Calculated properties

Crystal	Symmetry	Case	Theory	VBM depth below vacuum [eV]
CuBiSF₂	Cmcm, No. 63	(110)-oriented surface, d_slab = 3.7 Å	r2SCAN	5.59
Cd4HgSe2Te3	R3m	(010) surface, 6.7 Å film	PBEsol+D3(BJ)	5.36
MgPSe₃	-	S substitutional on Se (SSe) in a sheet, 1 out of 24	LDA	6.11
AcSCl	F4̄3m, No. 216	(110)-oriented surface, d_slab = 22.1 Å	HSE06	5.62
Hg₂Zn₃S₄Se	I4̄m2, No. 119	(100)-oriented surface, d_slab = 5.9 Å	HSE06	6.17
CsUAuSe3	Cmcm	(110) surface, 8.0 Å film	r2SCAN	4.57
InGa₄As₅	I4̄m2, No. 119	(100)-oriented surface, d_slab = 6.1 Å	r2SCAN	5.10
La₂LuScO₆	P3m1, No. 156	(112̄0)-oriented surface, d_slab = 3.7 Å	r2SCAN	4.06